First-principles data

Formula; Symmetry; Functional; Bulk modulus [GPa]
tetragonal Ga1 Si7 Ti4; I-4m2; DFT (r2SCAN); 136
orthorhombic Ho3 Ir1; Pnma; DFT (r2SCAN); 67
tetragonal Al7 Ga1 La2; P-4m2; DFT (r2SCAN); 71
La4SbAsS2; P2/m; r2SCAN+rVV10; 73
XA-type Fe2NiAl; -; DFT (r2SCAN); 181
Ti4Rh7Ge6; Im-3m; DFT (r2SCAN); 193
Nb2Ru; P-3m1; DFT (r2SCAN); 228
orthorhombic La1 Ni5 Si3; Cmcm; DFT (r2SCAN); 161
triclinic C26H14F4I2N6; P-1; r2SCAN+rVV10; 12
rhombohedral Al3 Fe1 O8 Zn2; R-3m; r2SCAN+U; 204
monoclinic P4 V7; C2/m; DFT (r2SCAN); 212
MgGa2Se4; I-4; r2SCAN+rVV10; 40
hexagonal Au1 Ge1 Hf4 N2; P-6m2; DFT (r2SCAN); 187
monoclinic niobium(IV) telluride; -; r2SCAN+rVV10; 41
orthorhombic Mo1 Ta3 W2; Cmmm; DFT (r2SCAN); 251
tetragonal cobalt manganite (CoMn2O4); I41/amd; r2SCAN+U; 155